wurtzite-phase Al$_{0.67}$Sc$_{0.33}$N(0001) layer between two aluminum (111) contacts held at the same potential, 8 cation planes thick, ordered alloy with zigzag chains of the rarer cation, fcc Al strained to fit the film, abrupt single-domain model, polarized from bottom to top, with one N moved from the film's outermost layer into the electrode at the bottom interface, one per 55 Å², neutral cell; PBEsol on r²SCAN+rVV10 geometries (remark: not checked against measurements; an electrode reconstructed); N transfer energy from the film into the electrode 1.63 eV
capacitor at V = 0 (film: wurtzite AlN (0001), both electrodes: RuO$_2$ (101) with O termination), 8 cation planes thick, rutile RuO2 strained to fit the film, single domain, polarized from bottom to top, with one N moved from the film's outermost layer into the electrode at the top interface, one per 50 Å², neutral cell; LDA on r²SCAN+rVV10 geometries (remark: not checked against measurements; an electrode reconstructed); N transfer energy from the film into the electrode 6.21 eV